Calculated properties

Within DD-PBE0 on HSE06 geometries, W_Hf-Ca_Hf in monoclinic HfO2 (charge +1, spin 1/2, about C1 symmetry, nucleus: O with 3 Hf at 2.04 to 2.19 Å, 2.8 Å from the atom with the most spin) (remark: this charge is never the stable one) is found to have an isotropic ¹⁷O hyperfine constant A_iso of -7.34 MHz, a ¹⁷O anisotropic hfi parameter (A∥ − a)/2 of -7.18 MHz and a Voronoi spin population of the atom of 0.040 electrons.

Within r²SCAN on HSE06 geometries, Ta on Al's site in α-Al2O3 (R-3c) (charge +1, spin 1/2, about C1 symmetry, nucleus: O with 3 Al at 1.84 to 2.01 Å and 1 Ta at 1.99 Å, 1.99 Å from the atom with the most spin) (remark: in a test radical the isotropic part was over 25% off the all-electron value) is found to have an isotropic ¹⁷O hyperfine constant A_iso of -7.02 MHz and a ¹⁷O anisotropic hfi parameter (A∥ − a)/2 of -7.93 MHz.

Within r²SCAN on HSE06 geometries, N_O-C_O in monoclinic ZrO2 (P21/c, #14) (charge +2, spin 1/2, on the O site with 3 Zr at a mean 2.09 Å and the O site with 3 Zr at a mean 2.09 Å, about C1 symmetry, nucleus: O with 4 Zr at 2.09 to 2.32 Å, 4.09 Å from the atom with the most spin) (remark: in a test radical the isotropic part was over 25% off the all-electron value) is found to have an isotropic ¹⁷O hyperfine constant A_iso of -9.35 MHz and a ¹⁷O anisotropic hfi parameter (A∥ − a)/2 of -2.81 MHz.